First-principles data

ordered HfSe1.75S0.25 (#8)
functional: r2SCAN+rVV10
calculated bandgap: 0.8 eV

ordered PbZn2S2.5Se0.5 (#160)
functional: vdW-DF-cx
heat of formation: -0.6 eV/atom

Sn5Pb3Si2 (#8), at the lattice parameters of Sn5Ge3Si2
functional: DFT (PBEsol)
D(E) averaged from about 0.2 eV below to about 0.2 eV above EF: 0.095 states/eV per atom

Fe8B3C (#89)
functional: MACE-MPA-0 (machine-learned potential)
remark: without LO-TO splitting
highest-frequency Γ mode without LO–TO splitting: 524 cm-1

TaAsO5 (#129)
functional: r2SCAN+D3(BJ)
electron effective mass: 0.89 m_e

TaNi2Ga (#225)
functional: DFT (PBEsol)
C44: 93.28 GPa
ν_VRH: 0.401

TiWVC3 (#156), +1% (10-10) biaxial strain, out-of-plane dimension fixed
functional: PBEsol+SOC
D(E) averaged from about 0.2 eV below to about 0.2 eV above EF: 0.499 states/eV per atom

InSbSe4 (C2/m)
functional: PET-OMAD-S (machine-learned potential)
lowest zone-center optical phonon frequency (negative if imaginary): 64.61 cm-1